A two-dimensional crystal of monoclinic TeO$_3$ in C2/m (3-layer stack) was studied in r2SCAN+D3(BJ), where its CBM effective mass equals 0.43 m0.